Simulation summary

Task: estimate the r2SCAN meta-GGA result for trigonal FrCu3S2 (space group P-3m1, no. 164).
Answer: CBM effective mass 0.45 m_e

Q: What does PBEsol+D3 give for tetragonal Cs2PbF2Cl4 (space group I4/mmm, no. 139)?
A: The CBM effective mass is 0.56 m_e.

Task: estimate the DFT (PBEsol) result for tetragonal MgCd3Te4 (space group I-42m, no. 121) (+0.75% biaxial strain parallel to (110)).
Answer: CBM effective mass 0.09 m_e

Task: estimate the DFT-LDA result for trigonal Sr2ZnO3 (space group P-3m1, no. 164).
Answer: CBM effective mass 0.32 m_e

Q: What does HSEsol give for rhombohedral Li2MgZnN2 (space group R3m, no. 160)?
A: The CBM effective mass is 0.23 m_e.

Task: estimate the vdW-DF-cx result for CaPbZn2O2S2 (space group P3m1).
Answer: CBM effective mass 0.29 m_e

Task: estimate the r2SCAN meta-GGA result for Cs2PbF2Br4 (space group I4/mmm).
Answer: CBM effective mass 0.56 m_e

Q: What does DFT-LDA give for monoclinic C3H5ClN2Se (space group P2_1/c, no. 14) (remark: doubtful)?
A: The CBM effective mass is 2.54 m_e.

Task: estimate the rVV10 result for C56H62Ge2 (space group P-1) (remark: doubtful).
Answer: CBM effective mass 2.13 m_e

Task: estimate the r2SCAN+D3(BJ) result for C20Cl14N4 (space group P-1) (at 3 GPa).
Answer: CBM effective mass 1.65 m_e

Task: estimate the DFT-LDA result for monoclinic C6BrCl2N3O6 (space group C2, no. 5) (pressure: 1.5 GPa) (remark: doubtful).
Answer: CBM effective mass 5.91 m_e

Task: estimate the HLE16 result for brannerite-type ZnV2O6 (space group C2/m, no. 12) (remark: doubtful).
Answer: CBM effective mass 2.14 m_e